First-principles data

Formula & Symmetry & Case & Method & Remark & Result \\
\hline
YRh$_2$Si$_2$ (100) surface & I4/mmm, no. 139 & d$_{slab}$ = 4.0 Å & DFT (LDA) & doubtful: it includes the strain energy of another functional's geometry & surface energy 2.3 J/m^2 \\
Ti3Ni3Cd2Si & Amm2 & - & DFT-PBEsol & - & volume 14 Å³ per atom \\
InGa$_2$Sb$_3$ & I$\bar{4}$m2, no. 119 & - & DFT-r2SCAN & - & ΔH$_f$ -0.2 eV atom⁻¹ \\
Y3Sc4N7 & C2/m & O substituting for N (next to 3 Sc and 3 Y), 7.14% O & mBJ & - & calculated width of the largest electronic gap close to E$_F$ 1.141 eV; calculated highest occupied to lowest unoccupied eigenvalue gap 0.000 eV \\
WMoS3Te & P3m1 & - & DFT (LDA) & - & calculated highest occupied to lowest unoccupied eigenvalue gap 0.114 eV \\
InGaAlP$_3$ (11$\bar{2}$0) surface & P3m1, no. 156 & d$_{slab}$ = 5.9 Å & HSE03 & - & E$_{vac}$ − E$_{VBM}$ 5.8 eV \\
InGa$_2$As$_2$Sb (11$\bar{2}$0) surface & P3m1, no. 156 & d$_{slab}$ = 8.4 Å & DFT-PBEsol & - & mean nearest-neighbour distance 2.515 angstrom; vertical distance between the film's topmost and bottommost nuclei 7.116 angstrom; minimum distance between any two atoms 2.446 angstrom \\
MgZnSSe & I2$_1$2$_1$2$_1$, no. 24 & - & PBEsol0 & doubtful: it includes the strain energy of another functional's geometry & E$_{mix}$ (ref. Zn$_2$SSe and Mg$_2$SSe, both P$\bar{4}$m2) 9.183 meV atom⁻¹ \\
CsCl-type VMn & - & - & DFT-PBE & - & density of states within about 0.4 eV of the Fermi energy 0.524 states/eV per atom \\
InGaAlN$_3$ (100) surface & P2$_1$, no. 4 & d$_{slab}$ = 9.8 Å & DFT-PBEsol & - & surface energy 1.7 J/m^2 \\
Ge$_8$S$_2$Se$_3$Te$_3$ & Pm, no. 6 & neutral vacancy on the Se sublattice (VSe) (site 2 of 3), 32-atom supercell & rVV10 & - & average outward displacement of the defect's nearest neighbors -0.388 angstrom; largest displacement of a host atom 0.491 angstrom \\
PbCd$_5$Se$_2$S$_3$Te & Cm, no. 8 & - & DFT-PBEsol & - & ΔH$_f$ -0.5 eV atom⁻¹ \\